Calculated properties

SrI2 (space group No. 58) by r2SCAN+rVV10 -> density 4.10 g/cm³, energy above competing phases 31 meV/atom, cohesive energy 3.53 eV/atom; vs measured: SrI2 (Pbca): density = 4.437 g/cm³, cohesive energy = 224.2 kcal/mol, or 3.241 eV per atom
PbGe2Se3 (space group Ama2) by r2SCAN+rVV10 -> density 6.44 g/cm³, energy above competing phases 46 meV/atom, cohesive energy 3.56 eV/atom
CsGeBr3 (space group No. 38) by r2SCAN+rVV10 -> density 4.27 g/cm³, energy above competing phases -25 meV/atom, cohesive energy 3.09 eV/atom
Rb2Cu2TiSe4 (space group Ibam) by r2SCAN+rVV10 -> density 4.88 g/cm³, energy above competing phases 45 meV/atom, cohesive energy 3.93 eV/atom
CaGe4Sb3Te2 (space group R-3m) by r²SCAN -> density 6.02 g/cm³, energy above competing phases 262 meV/atom, cohesive energy 3.12 eV/atom, states at Fermi level 0.36 per eV per atom
Sc2CCl (space group No. 194) by r²SCAN -> density 3.62 g/cm³, energy above competing phases -12 meV/atom, cohesive energy 5.64 eV/atom, states at Fermi level 0.48 per eV per atom
LiTeO3 (space group No. 146) by r²SCAN -> density 5.29 g/cm³, cohesive energy 3.88 eV/atom
Ga2CaI4 (space group No. 12) by r2SCAN+rVV10 -> density 4.56 g/cm³, energy above competing phases 57 meV/atom, cohesive energy 2.97 eV/atom
FeTiSi (space group No. 189) by r²SCAN -> density 5.54 g/cm³, energy above competing phases -31 meV/atom, cohesive energy 5.32 eV/atom, states at Fermi level 0.43 per eV per atom; vs measured: FeTiSi (ordered Fe2P-type superstructure, orthorhombic, Ima2): density = 5.51 g/cm³ (X-ray density)
NbZr3N4 (space group No. 221) by r²SCAN -> density 7.49 g/cm³, cohesive energy 7.05 eV/atom, states at Fermi level 0.39 per eV per atom
Th4SbTe3 (space group No. 221) by GGA-PBEsol -> density 9.73 g/cm³, states at Fermi level 0.85 per eV per atom
BaMg2As2O8 (space group No. 148) by r²SCAN -> density 4.55 g/cm³, energy above competing phases -21 meV/atom, cohesive energy 4.96 eV/atom
NaI3Br3 (space group P1) by r²SCAN -> density 4.04 g/cm³, energy above competing phases 18 meV/atom, cohesive energy 1.81 eV/atom
MoNbC2 (space group No. 194) by r²SCAN -> density 8.23 g/cm³, energy above competing phases 112 meV/atom, cohesive energy 7.11 eV/atom, states at Fermi level 0.54 per eV per atom
La2BeSi5 (space group Amm2) by r2SCAN+rVV10 -> density 4.67 g/cm³, energy above competing phases 163 meV/atom, cohesive energy 4.96 eV/atom, states at Fermi level 0.45 per eV per atom
PtK2P2 (space group No. 63) by r2SCAN+rVV10 -> density 4.33 g/cm³, energy above competing phases 28 meV/atom, cohesive energy 3.64 eV/atom